Calculated properties

Compound  Space group  Theory  Result
orthorhombic LiSb2F7  Pnma  r2SCAN+rVV10  CB effective mass m_n* within the layers 1.0 m_0; DOS effective mass m_d* of the conduction band 0.77 m_0; effective density of states for electrons at T = 300 K 1.7e+19 cm⁻³; energy offset of the second conduction band from the first 0.19 eV; hole effective mass 2.5 m_0; in-plane effective mass of holes 7.5 m_0
monoclinic C7H9CuMo3N5O10  P21/m  r2SCAN+rVV10  CB effective mass m_n* within the layers 8.4 m_0; DOS effective mass m_d* of the conduction band 7.5 m_0; effective density of states for electrons at T = 300 K 5.2e+20 cm⁻³; ΔE to next CB (same spin) 0.70 eV; hole effective mass 5.6 m_0; in-plane effective mass of holes 3.7 m_0
orthorhombic AgN2Br  Amm2  r2SCAN+rVV10  CB effective mass m_n* within the layers 0.28 m_0; DOS effective mass m_d* of the conduction band 0.69 m_0; effective density of states for electrons at T = 300 K 1.5e+19 cm⁻³; energy offset of the second conduction band from the first 1.13 eV; hole effective mass 0.73 m_0; in-plane effective mass of holes 0.49 m_0
triclinic TaS2BrCl  P-1  r2SCAN+rVV10  CB effective mass m_n* within the layers 1.4 m_0; DOS effective mass m_d* of the conduction band 4.2 m_0; effective density of states for electrons at T = 300 K 2.2e+20 cm⁻³; energy offset of the second conduction band from the first 0.61 eV; hole effective mass 2.2 m_0; in-plane effective mass of holes 3.8 m_0
SiAsSe  Pnna  r2SCAN+rVV10  CB effective mass m_n* within the layers 0.81 m_0; DOS effective mass m_d* of the conduction band 2.8 m_0; effective density of states for electrons at T = 300 K 1.2e+20 cm⁻³; energy offset of the second conduction band from the first 0.00 eV; hole effective mass 1.6 m_0; in-plane effective mass of holes 1.7 m_0
monoclinic potassium molybdenum chloride KMoCl5  C2/c  r2SCAN+U+rVV10  CB effective mass m_n* within the layers 2.6 m_0; DOS effective mass m_d* of the conduction band 9.8 m_0; effective density of states for electrons at T = 300 K 7.7e+20 cm⁻³; ΔE to next CB (same spin) 0.00 eV; hole effective mass 16 m_0; in-plane effective mass of holes 16 m_0
triclinic gold indium selenide AuInSe2  P-1  r2SCAN+rVV10  CB effective mass m_n* within the layers 0.32 m_0; DOS effective mass m_d* of the conduction band 0.44 m_0; effective density of states for electrons at T = 300 K 7.3e+18 cm⁻³; energy offset of the second conduction band from the first 0.49 eV; hole effective mass 0.99 m_0; in-plane effective mass of holes 0.81 m_0
monoclinic magnesium manganese bromide MgMn2Br6  C2/m  r2SCAN+U+rVV10  CB effective mass m_n* within the layers 1.3 m_0; DOS effective mass m_d* of the conduction band 4.2 m_0; effective density of states for electrons at T = 300 K 2.2e+20 cm⁻³; ΔE to next CB (same spin) 0.21 eV; hole effective mass 1.8 m_0; in-plane effective mass of holes 1.2 m_0
InCl5  P2/m  r2SCAN+rVV10  CB effective mass m_n* within the layers 0.50 m_0; DOS effective mass m_d* of the conduction band 1.2 m_0; effective density of states for electrons at T = 300 K 3.2e+19 cm⁻³; energy offset of the second conduction band from the first 0.70 eV; hole effective mass 12 m_0; in-plane effective mass of holes 12 m_0
C4H12F10N2Th2  P21/c  r2SCAN+rVV10  CB effective mass m_n* within the layers 17 m_0; DOS effective mass m_d* of the conduction band 19 m_0; effective density of states for electrons at T = 300 K 2.1e+21 cm⁻³; energy offset of the second conduction band from the first 0.00 eV; hole effective mass 5.3 m_0; in-plane effective mass of holes 12 m_0
monoclinic germanium phosphide  -  r2SCAN+rVV10  CB effective mass m_n* within the layers 0.34 m_0; DOS effective mass m_d* of the conduction band 0.79 m_0; effective density of states for electrons at T = 300 K 1.8e+19 cm⁻³; energy offset of the second conduction band from the first 0.24 eV; hole effective mass 0.40 m_0; in-plane effective mass of holes 0.75 m_0
monoclinic C6H5Ag2ClO5S  P21/c  r2SCAN+rVV10  CB effective mass m_n* within the layers 5.8 m_0; DOS effective mass m_d* of the conduction band 6.0 m_0; effective density of states for electrons at T = 300 K 3.6e+20 cm⁻³; energy offset of the second conduction band from the first 0.00 eV; hole effective mass 3.0 m_0; in-plane effective mass of holes 2.0 m_0
orthorhombic NH4CdPO4·H2O  Pnma  r2SCAN+rVV10  CB effective mass m_n* within the layers 0.48 m_0; DOS effective mass m_d* of the conduction band 0.50 m_0; effective density of states for electrons at T = 300 K 8.9e+18 cm⁻³; energy offset of the second conduction band from the first 0.22 eV; hole effective mass 3.4 m_0; in-plane effective mass of holes 2.3 m_0
orthorhombic Li2(N2H4)(BH4)2  P212121  r2SCAN+rVV10  CB effective mass m_n* within the layers 1.6 m_0; DOS effective mass m_d* of the conduction band 3.5 m_0; effective density of states for electrons at T = 300 K 1.6e+20 cm⁻³; energy offset of the second conduction band from the first 0.00 eV; hole effective mass 16 m_0; in-plane effective mass of holes 15 m_0
monoclinic CdPSe2S  C2/m  r2SCAN+rVV10  CB effective mass m_n* within the layers 0.20 m_0; DOS effective mass m_d* of the conduction band 0.31 m_0; effective density of states for electrons at T = 300 K 4.2e+18 cm⁻³; energy offset of the second conduction band from the first 1.04 eV; hole effective mass 0.79 m_0; in-plane effective mass of holes 0.62 m_0
orthorhombic tin(IV) fluoride  Ccce  r2SCAN+rVV10  CB effective mass m_n* within the layers 0.46 m_0; DOS effective mass m_d* of the conduction band 0.55 m_0; effective density of states for electrons at T = 300 K 1e+19 cm⁻³; energy offset of the second conduction band from the first 3.54 eV; hole effective mass 5.6 m_0; in-plane effective mass of holes 3.9 m_0
monoclinic magnesium cobalt bromide MgCoBr4  C2/m  r2SCAN+U+rVV10  CB effective mass m_n* within the layers 31 m_0; DOS effective mass m_d* of the conduction band 18 m_0; effective density of states for electrons at T = 300 K 2e+21 cm⁻³; ΔE to next CB (same spin) 0.45 eV; hole effective mass 1.2 m_0; in-plane effective mass of holes 0.91 m_0
monoclinic SbAsSe3  P21/m  r2SCAN+rVV10  CB effective mass m_n* within the layers 0.45 m_0; DOS effective mass m_d* of the conduction band 0.35 m_0; effective density of states for electrons at T = 300 K 5.1e+18 cm⁻³; energy offset of the second conduction band from the first 0.37 eV; hole effective mass 0.61 m_0; in-plane effective mass of holes 0.48 m_0
monoclinic NaAs2S3  Cm  r2SCAN+rVV10  CB effective mass m_n* within the layers 5.0 m_0; DOS effective mass m_d* of the conduction band 2.7 m_0; effective density of states for electrons at T = 300 K 1.1e+20 cm⁻³; energy offset of the second conduction band from the first 0.38 eV; hole effective mass 1.6 m_0; in-plane effective mass of holes 2.0 m_0
C7H9CoNO7  P-1  r2SCAN+U+rVV10  CB effective mass m_n* within the layers 7.9 m_0; DOS effective mass m_d* of the conduction band 7.4 m_0; effective density of states for electrons at T = 300 K 5e+20 cm⁻³; ΔE to next CB (same spin) 0.25 eV; energy of the opposite-spin conduction band minimum above the CBM 0.02 eV; hole effective mass 2.9 m_0
monoclinic C6H18I4N2Pb  P21/c  r2SCAN+rVV10  CB effective mass m_n* within the layers 0.31 m_0; DOS effective mass m_d* of the conduction band 0.91 m_0; effective density of states for electrons at T = 300 K 2.2e+19 cm⁻³; energy offset of the second conduction band from the first 0.24 eV; hole effective mass 0.69 m_0; in-plane effective mass of holes 0.46 m_0
monoclinic C10H10CoN4O4  P21/c  r2SCAN+rVV10  CB effective mass m_n* within the layers 7.5 m_0; DOS effective mass m_d* of the conduction band 8.2 m_0; effective density of states for electrons at T = 300 K 5.9e+20 cm⁻³; ΔE to next CB (same spin) 0.00 eV; energy of the opposite-spin conduction band minimum above the CBM 1.78 eV; hole effective mass 31 m_0
orthorhombic HoSCl  Pmmn  r2SCAN+rVV10  CB effective mass m_n* within the layers 0.73 m_0; DOS effective mass m_d* of the conduction band 0.90 m_0; effective density of states for electrons at T = 300 K 2.2e+19 cm⁻³; energy offset of the second conduction band from the first 0.14 eV; hole effective mass 0.55 m_0; in-plane effective mass of holes 0.37 m_0
monoclinic cobalt scandium chloride CoScCl6  C2  r2SCAN+U+rVV10  CB effective mass m_n* within the layers 8.0 m_0; DOS effective mass m_d* of the conduction band 8.9 m_0; effective density of states for electrons at T = 300 K 6.7e+20 cm⁻³; energy offset of the second conduction band from the first 0.04 eV; hole effective mass 3.1 m_0; in-plane effective mass of holes 3.9 m_0
monoclinic gallium iridium chloride GaIrCl6  C2  r2SCAN+rVV10  CB effective mass m_n* within the layers 4.8 m_0; DOS effective mass m_d* of the conduction band 11 m_0; effective density of states for electrons at T = 300 K 8.6e+20 cm⁻³; energy offset of the second conduction band from the first 0.07 eV; hole effective mass 2.4 m_0; in-plane effective mass of holes 2.3 m_0
triclinic C5H8LiNO4  P1  r2SCAN+rVV10  CB effective mass m_n* within the layers 5.0 m_0; DOS effective mass m_d* of the conduction band 6.5 m_0; effective density of states for electrons at T = 300 K 4.2e+20 cm⁻³; energy offset of the second conduction band from the first 0.07 eV; hole effective mass 5.0 m_0; in-plane effective mass of holes 3.4 m_0
monoclinic Ho(NO3)3  P21/c  r2SCAN+rVV10  CB effective mass m_n* within the layers 2.9 m_0; DOS effective mass m_d* of the conduction band 3.6 m_0; effective density of states for electrons at T = 300 K 1.7e+20 cm⁻³; energy offset of the second conduction band from the first 0.06 eV; hole effective mass 12 m_0; in-plane effective mass of holes 9.2 m_0
InRhF6  C2/m  r2SCAN+rVV10  CB effective mass m_n* within the layers 1.6 m_0; DOS effective mass m_d* of the conduction band 5.3 m_0; effective density of states for electrons at T = 300 K 3.1e+20 cm⁻³; energy offset of the second conduction band from the first 0.25 eV; hole effective mass 11 m_0; in-plane effective mass of holes 7.8 m_0
Nd(NH2SO3)3·2H2O  P-1  r2SCAN+rVV10  CB effective mass m_n* within the layers 2.7 m_0; DOS effective mass m_d* of the conduction band 1.6 m_0; effective density of states for electrons at T = 300 K 5e+19 cm⁻³; energy offset of the second conduction band from the first 0.04 eV; hole effective mass 21 m_0; in-plane effective mass of holes 33 m_0
triclinic C4H6CdO6  P-1  r2SCAN+rVV10  CB effective mass m_n* within the layers 15 m_0; DOS effective mass m_d* of the conduction band 9.5 m_0; effective density of states for electrons at T = 300 K 7.3e+20 cm⁻³; energy offset of the second conduction band from the first 0.64 eV; hole effective mass 8.1 m_0; in-plane effective mass of holes 6.4 m_0
CaAu2SnS4  I222  r2SCAN+rVV10  CB effective mass m_n* within the layers 0.35 m_0; DOS effective mass m_d* of the conduction band 0.51 m_0; effective density of states for electrons at T = 300 K 9.1e+18 cm⁻³; energy offset of the second conduction band from the first 1.13 eV; hole effective mass 0.66 m_0; in-plane effective mass of holes 0.75 m_0
triclinic indium tantalum bromide In2TaBr6  P-1  r2SCAN+rVV10  CB effective mass m_n* within the layers 1.8 m_0; DOS effective mass m_d* of the conduction band 4.3 m_0; effective density of states for electrons at T = 300 K 2.2e+20 cm⁻³; ΔE to next CB (same spin) 0.00 eV; hole effective mass 4.2 m_0; in-plane effective mass of holes 3.4 m_0